First-principles data

Ni6InSn (P-6m2); r²SCAN (remark: the magnetic order is undecided); net magnetic moment: 0.06 μB/atom
potassium manganese oxide (KMn2O4) (Pm, monoclinic); r2SCAN+U (remark: the magnetic order is undecided); net magnetic moment: 1.00 μB/atom